{"formula": "Nb3V3GeSi2", "sg": "P-62m, #189", "xc": "SevenNet-l3i5 (machine-learned potential)", "bulk modulus B [GPa]": 179}